| Compound | Case | Method | Remark | Shortest edge length of the pseudo-cubic unit cell [Å] | Middle pseudocubic lattice parameter [Å] | Longest pseudocubic lattice parameter [Å] |
|---|---|---|---|---|---|---|
| dual cation-doped m-ZrO2 (P21/c) with Gd on 6.25% and Ge on 3.12% of cation sites and charge-compensating vacancies on 1.56% of O sites | zero pressure, one Zr29Gd2GeO63 SQS | DFT-LDA | not checked against measurements | 5.118 | 5.188 | 5.261 |
| antipolar o-Hf0.5Zr0.5O2 (Pbca) with 6.25% Gd cation substitution compensated by 1.56% vacancies on the O sublattice | εxx = εyy = +1% referred to the polar phase's (111) plane, this phase's own lowest-energy orientation, one SQS realization, Hf15Zr15Gd2O63 | DFT-LDA | not checked against measurements | 5.015 | 5.065 | 5.225 |
| non-polar orthorhombic (Pbcn) HfO2 with Sn on 12.5% of the cation sites | stress-free, one quasi-random Hf28Sn4O64 cell | r2SCAN meta-GGA | not checked against measurements | 4.893 | 5.219 | 5.735 |
| dual cation-doped m-ZrO2 (P21/c) with Gd on 3.12% and Ga on 3.12% of cation sites and charge-compensating vacancies on 1.56% of O sites | zero pressure, one Zr30GdGaO63 SQS | r2SCAN+rVV10 | not checked against measurements | 5.141 | 5.225 | 5.304 |
| antipolar o-ZrO2 (Pbca) with 18.8% Sc cation substitution compensated by 4.69% vacancies on the O sublattice | zero pressure, one Zr26Sc6O61 SQS | DFT-LDA | not checked against measurements | 5.014 | 5.044 | 5.119 |
| monoclinic P21/c Hf0.5Zr0.5O2 with 12.5% cation-site B doping and 3.12% of O sites vacant for charge compensation | zero pressure, one Hf14Zr14B4O62 SQS | HSE06 hybrid DFT | not checked against measurements | 5.147 | 5.150 | 5.293 |
| monoclinic P21/c HfO2 with 12.5% cation-site Lu doping and 3.12% of O sites vacant for charge compensation | zero pressure, one Hf28Lu4O62 SQS | DFT-LDA | not checked against measurements | 5.100 | 5.140 | 5.251 |
| monoclinic P21/c Hf0.5Zr0.5O2 with 6.25% cation-site Ga doping and 1.56% of O sites vacant for charge compensation | εxx = εyy = +2% referred to the polar phase's (111) plane, this phase's own lowest-energy orientation, one SQS realization, Hf15Zr15Ga2O63 | r2SCAN+rVV10 | not checked against measurements | 4.953 | 5.120 | 5.284 |